Formula & Symmetry & Functional & Remark & ΔEf [eV atom⁻¹] \\
\hline
MgSc₂Ni & P4/mmm & r2SCAN+rVV10 & - & -0.27 \\
SrRh₂Sn₂ & P4/nmm & DFT (LDA) & doubtful: it includes the strain energy of another functional's geometry & -0.64 \\
La₄Ag₆CuNi & Fmm2 & DFT-HSE06 & doubtful: it includes the strain energy of another functional's geometry & -0.25 \\
Sr₂Ag₂ZrS₅ & C2/m & SevenNet-0+D3(BJ) (machine-learned potential) & - & -1.46 \\
Ta₂Nb₂Se₃S₃ & Pm & PET-OMat-S (machine-learned potential) & - & -0.90 \\
Ba2SrCaO4 & P4/mmm & DFT (LDA) & - & -3.02 \\
RbNaPb₂SbAs & Cm & DFT-r2SCAN & - & -0.40 \\
SrLiCuO₂ & P4̄m2 & PBEsol+D3(BJ) & doubtful: it includes the strain energy of another functional's geometry & -1.79 \\
Ga₅PAs₃Sb & Imm2 & DFT-r2SCAN & - & -0.39 \\
Nb₂Co₃Ir₃ & Fmmm & DFT-HSE06 & - & -0.22 \\
NaAsS₂ & C2/c & rSCAN & doubtful: it includes the strain energy of another functional's geometry & -0.70 \\
Mg₆Ga₅N & R3̄c & DFT-PBEsol & - & -0.24 \\